Calculated properties

rev-vdW-DF2 predicts that the elementary step MoF4* + * → MoF3* + F* on Mo3Si(110) with Si termination has a Mo-F distance in the transition state (breaking bond) of 3.04 Å, a magnitude of the transition state's imaginary frequency (rigid slab) of 63 cm-1, a net Bader charge on the adsorbate in the transition state of -2.07 e and a zero-point correction to the forward barrier of -0.01 eV.
HSE06 ΔSCF on r2SCAN geometries predicts that Sn on Hf's site next to interstitial F in monoclinic HfO2 in P21/c (charge -1, atom: F with 3 Hf at 2.13 to 2.66 Å and 7 O at 2.26 to 2.71 Å, part of the defect) (remark: such values missed their lab check, which had only other elements) has a core-level F 1s binding-energy shift (relative to F on O's site at charge +1) of -2.41 eV.